Compound & Symmetry & Functional & Theoretical TASK lowest direct band gap minus fundamental band gap [eV] \\
\hline
Cd2Ge2AsP3 & C2 & TASK & 0.00 \\
AlF3 & Pm-3m & TASK & 0.84 \\
ordered CuBSe0.5S1.5 & C2 & TASK & 0.00 \\
Au9Ge2O8(NO3) & P1 & TASK & 0.00 \\
CaY2O4 & Fd-3m & TASK & 0.13 \\
ordered In0.25Al0.75Te & P6_3mc & TASK & 0.74 \\
ordered In0.25Ga0.75N & P-43m & TASK & 0.00 \\
InAlO3 & P6_3/mmc & TASK & 0.29 \\